[RPBE on r²SCAN geometries] hexagonal ZrB2 (space group #191), point defect Sn_B (remark: not checked against measurements; may not be converged with the cell's size): Sn impurity formation energy, referenced to bulk Sn and bulk B = 6.89 eV
[HSE] c-In2O3, Ga_In-N_O complex, charge 0, spin 1/2, on the In site with 6 O at a mean 2.19 Å, about C1 symmetry, nucleus: O with 3 In at 2.10 to 2.20 Å and 1 Ga at 2.25 Å, 2.69 Å from the atom with the most spin: PAW-sphere p spin population of the atom = 0.063 electrons
[RPBE on r²SCAN geometries] cubic NiSi2 (space group #225), point defect Ga_i (remark: not checked against measurements; it pushes an atom of Si off its site): solution energy of Ga relative to bulk Ga = 3.46 eV
[r²SCAN+rVV10] polar orthorhombic (Pca21) HfO2 with Al on 12.5% of the cation sites and compensating vacancies on 3.12% of the O sites, (111) film at 0% biaxial strain, one quasi-random Hf28Al4O62 cell, uniform polarization reversal with oxygen crossing the cation planes, through Pbcm (remark: a more distorted form of the stress-free polar phase is lower): saddle-point volume per cation site = 31.87 Å³, calculated band gap (at the transition state) = 3.82 eV